Simulation summary

* Cu8 K3 S6 [C2/m]: r2SCAN meta-GGA elastic modulus c11 68.7 GPa, elastic modulus c12 28.8 GPa, elastic modulus c13 33.5 GPa, elastic modulus c22 98.1 GPa, elastic modulus c23 26.6 GPa, elastic modulus c33 75.2 GPa